When a neutral platinum antisite on the titanium site (6-fold site) in Ti6PtGe2 (P-62m) (27-atom cell, from the pure elements) is calculated with PBEsol, the formation enthalpy is -0.31 eV.
We ran r2SCAN on ZnSnAsSb (Cc) and found that its volume per atom is 28.3 Å3/atom.